We ran PET-MAD-S 1.6 (machine-learned potential) on LaOs₄Bi₁₂ in Im3̄, cubic and found that its longitudinal wave velocity of the polycrystalline aggregate is 3.350 km s⁻¹, its S-wave velocity of the polycrystalline material is 1.852 km s⁻¹ and its Debye characteristic temperature from elastic data is 204.6 K.
When KInF₄ in I4̄m2, tetragonal is calculated with DFT (r2SCAN), the computed minimum direct energy gap is 4.719 eV.
When unstrained Li2SiO3 (Cmc21) is measured, the refractive index is 1.584 (at 589 nm, least principal value). We ran DFT (PBE) on Li2SiO3 in Cmc21 (-2.4% biaxial strain in the (100) plane) and found that its orientationally averaged electronic relative permittivity εr,∞ is 2.734 and its long-wavelength index of refraction (isotropic average) is 1.653.
When Ga2BP3 in P3m1 is calculated with DFT (PBEsol), the effective mass of electrons is 0.38 m_e.